First-principles data

1. C-type scandium(III) oxide, fluorine substitutional on oxygen (F_{O}), with the pure elements as reservoirs: rev-vdW-DF2 with HSE06 band edges (remark: not checked against measurements) defect formation energy with EF halfway between the VBM and CBM -0.69 eV, q minimizing the formation energy E_f(q) at EF = Eg/2 above the VBM 1 e
2. amorphous Ga2O3, O atom (bonded to 3 Ga; 2.39 Å from the defect) at interstitial H (charge -1; as H on metal; nearest metals Ga at 1.6 Å, Ga at 1.9 Å, Ga at 2.8 Å, Ga at 2.9 Å and Ga at 2.9 Å): HSE06 on r2SCAN geometries (remark: such values missed their lab check; a learned potential made the glass; usually not the lowest form at this charge) ¹⁷O quadrupole coupling C_Q (eQV_zz/h) 6.21 MHz
3. gas-phase reaction SnCl3(OtBu) → SnCl3 + OtBu: a collision-limit estimate on ωB97M(2)//PBE0-D3(BJ) (remark: not checked against measurements) upper-limit estimate of log10(k∞ / s⁻¹) at T = 200 °C -16.2, upper-limit estimate of log10(k∞ / s⁻¹) at T = 300 °C -9.9, upper-limit estimate of log10(k∞ / s⁻¹) at T = 400 °C -5.5
4. gaseous Cu(NH3), name: amminecopper: r2SCAN-D4//ωB97X-D3(BJ) (remark: not checked against measurements) ionisation energy (vertical) 6.21 eV, adiabatic ionization energy 6.08 eV, electron affinity (vertical) 0.31 eV
5. initially bare (10-10)-oriented AlN after a surface uptake of 2.2 × 10¹⁴ HF/cm², 0.93 nm² cell: r2SCAN+rVV10 (remark: from a provisional projection) initial mean ICOHP of intact Al–N backbonds, surface Al later bonded to 1 added F -6.41 eV, final-state average ICOHP of the unbroken back bonds to N of surface Al atoms having 1 added F neighbors -5.47 eV
6. In-Zn-O in the amorphous phase (In:Zn at. ratio 5:1), O atom (bonded to 4 In; 3.29 Å from the defect) at an O vacancy holding one H (charge +1; as H on metal; the missing O was bonded to 1 In and 2 Zn; nearest metals In at 1.8 Å, Zn at 2.1 Å, Zn at 2.7 Å, In at 3.6 Å and In at 3.6 Å): LAK on r2SCAN geometries (remark: such values missed their lab check; a learned potential made the glass; the sign means little, as η is near 1) ¹⁷O quadrupole coupling C_Q (eQV_zz/h) -2.00 MHz
7. aqueous-phase scission of the indium–nitrogen bond in In(OH)2(H2O)-NHIn(OH)2(H2O) (a molecular model for InN) by HCl, 3 further explicit waters, etchant at 1 mol/L, its parts already together, a path on which the metal first binds the new group: LC-ωPBE-D3(BJ)/SMD//B3LYP-D4 (remark: this method missed its lab check; the change with temperature is unreliable; the metal has fewer neighbors than in many solids, so may react far more easily than its film; the metal may hold too few waters; ωB97M-V's barriers on metals are below measured ones; forms with a further bridge, which can be much lower, were left out) common logarithm of the transition-state theory (TST) rate per bond per second with 1 molar pre-associated etchant at 80 °C 3.9
8. polar orthorhombic (Pca2_1) HfO2, Al on 12.5% of cation sites, Si on 6.25% of cation sites, compensating O vacancies on 3.12% of O sites, stress-free, one quasi-random Hf26Al4Si2O62 cell: HSE (remark: not checked against measurements; the polar phase is strongly distorted) unit-cell parameter a 5.253 Å, cell length b 4.991 Å, c-axis lattice parameter 5.026 Å